DFT results

* monoclinic InGaAl4Sb6 in Pm, neutral Ga vacancy (V_Ga), 48-atom cell: DFT-PBEsol (remark: doubtful) cell spin magnetic moment 0.122 μ_B, maximum local spin moment 0.021 μ_B
* M-type yttrium tantalate, Ba on the Y site (Ba_Y), 1 in 4: AM05 cell spin magnetic moment 0.999 μ_B, maximum local spin moment 0.342 μ_B